We ran rSCAN on Au2PdIn (P4/mmm) and found that its density of states within about 0.2 eV of the Fermi level is 0.390 states/eV per atom and its mean Fermi velocity is 7.710 10⁵ m/s.

We ran DFT-r2SCAN on Pt4Si3Ge (Pm) (+3% biaxial strain in the (001) plane) and found that its longest distance from Pt to its first shell of neighbours is 3.105 Å and its strain normal to the (001) plane is -2.721 %.

When YNbB4 (Pmmm, no. 47) is calculated with PET-OMAD-S (machine-learned potential), the volume is 10.3 Å³ per atom.

When Ga4SbP3 (P-43m, no. 215) is calculated with GW (G0W0@PBE), the computed band gap is 0.88 eV.

When SrCaZr2O6 (Pmm2, no. 25) is calculated with DFT-PBEsol, the energy of formation is -3.50 eV per atom.

When Nb2ZrN3 (P2/m, no. 10) (fixed Hf2ZrN3 cell) is calculated with LAK, the density of states within about 0.4 eV of the Fermi level is 0.441 states/eV per atom.

When TaNbS5 (Pmm2, no. 25) is calculated with DFT-PBE (remark: doubtful: it relaxed to a cell whose proportions differ from the given one's by over 8%), the mean electron mass is 0.84 electron masses.

When Ge4Si5C5 (Cm, no. 8) is calculated with PET-OMat-S (machine-learned potential) (remark: without LO-TO splitting), the top optical phonon is 828 cm⁻¹.

When NiBi2SnO6 (R3, no. 146) is calculated with PBEsol+U, the mean electron mass is 0.76 electron masses.

We ran DFT-PBE on Sr3CdF8 (Pm-3m, no. 221) and found that its density is 4.553 g/cm³, its mean distance to the nearest neighbour is 2.459 Å, its lattice constant a is 5.772 Å and its mean distance from the Sr site to its 8 nearest neighbours is 2.520 Å.

When GaAlO3 (R3m, no. 160) (uniaxially strained by -2% along [1-100]) is calculated with PBE+D3(BJ), the lattice constant a is 2.979 Å, the lattice constant c is 19.98 Å, the density is 4.630 g/cm³, the mean distance to the nearest neighbour is 1.848 Å, the shortest distance from Ga to its first shell of neighbours is 1.834 Å and the longest distance from Ga to its first shell of neighbours is 1.840 Å.

When ZrMoGeSi3 (Amm2) (-2.25% uniaxial strain along [100]) is calculated with PET-OMAD-S (machine-learned potential), the energy relative to the unstrained cell is 5.763 meV/atom and the uniaxial stress, positive in tension is -5.462 GPa.

We ran MACE-MPA-0+D3(BJ) (machine-learned potential) on In3GaSe2S2 (R3m, no. 160) ((0001) in-plane biaxial strain of +0.8%) and found that its energy relative to the unstrained cell is 1.101 meV/atom and its mean in-plane stress, positive in tension is 0.795 GPa.

When WAs (I41md) is calculated with DFT-PBEsol, the volume is 16.0 Å³ per atom.

When VTaSi2 (Pmmm) (at 5 GPa) is calculated with revPBE, the density of states within about 0.2 eV of the Fermi level is 0.565 states/eV per atom.

When In2Al3P5 (Imm2) (-2% biaxial strain in the (100) plane) is calculated with GFN1-xTB (tight binding), the energy relative to the unstrained cell is 7.763 meV/atom and the mean in-plane stress, positive in tension is -2.696 GPa.

We ran DFT-PBE on Re2MoO9 (I4/mmm) (I4/mmm order with 67% unlike pairs) and found that its energy of formation is -1.75 eV per atom.

We ran r2SCAN+D3(BJ) on zinc gallium telluride (ZnGa2Te4) (Aem2, no. 39) (remark: doubtful: it includes the strain energy of another functional's geometry) and found that its energy relative to the I-4 order is 9.259 meV/atom.

When AlC (P63/mmc) is calculated with vdW-DF2, the volume is 12.5 Å³ per atom.

We ran DFT-PBEsol on Ga4NSb3 (P-43m, no. 215) and found that its bulk modulus is 65 GPa.

We ran RPBE on titanium sesquioxide (Ti2O3) (R3m, no. 160) and found that its computed band gap is 0.00 eV. As measured, Ti2O3 (corundum, R-3c) has a band gap of 0.2 eV (approximate, semiconducting phase below 390 K).

We ran DFT-PBEsol on Al4NbRu5 (P4/m, no. 83) and found that its computed band gap is 0.00 eV.

When Cd4SSeTe2 (Pmm2) is calculated with PET-OMat-S (machine-learned potential), the volume is 25.6 Å³ per atom.

When MnFeNi6 (P4/mmm, no. 123) ((001) biaxial strain, ε_∥ = +2%, ε_⊥ = 0) is calculated with DFT-PBE, the mean distance to the nearest neighbour is 2.528 Å, the shortest distance from Ni to its first shell of neighbours is 2.516 Å and the longest distance from Ni to its first shell of neighbours is 2.567 Å.